Simulation summary

compound & space group & system & functional & remark & isotropic hyperfine parameter a for ²⁷Al [MHz] & ²⁷Al dipolar hyperfine coupling b (A$_∥$ = a$_{iso}$ + 2b) [MHz] \\
\hline
α-Al2O3 & R-3c & Ca on Al's site next to F on O's site, charge +2, spin 1, about C1 symmetry, nucleus: Al with 6 O at 1.80 to 2.15 Å, 2.15 Å from the atom with the most spin & PBEsol on HSE06 geometries & the isotropic part lacks core polarization & -7.08 & 0.07 \\
wurtzite aluminum nitride & P6$_3$mc & germanium–vacancy defect pair (GeAl–VN), charge +1, spin 1/2, about Cs symmetry, nucleus: Al with 3 N at 1.86 to 1.87 Å, 3.14 Å from the atom with the most spin & DD-PBE0 on HSE06 geometries & the isotropic part lacks core polarization & 69.8 & 8.69 \\